First-principles data

## thermal ALD recipe for Ru on Ru(0001) (Ru(acac)3 dose, purge, Al(CH3)3 dose, purge), doses: 10 Pa for 2 s then 100 Pa for 10 s, with 5 s purges, acac: acetylacetonate
a mean-field microkinetic model on rev-vdW-DF2 (worse than guessing on published processes) results
remark: this model missed its lab check; the model has no sink for the precursor's carbon, so any that stays limits growth; no growth of Ru, with solid C favoured; that may be false, as this functional puts deposition too far uphill; not yet steady
net Ru gain per ALD cycle at a substrate temperature of 100 °C: 0.00 atoms/nm²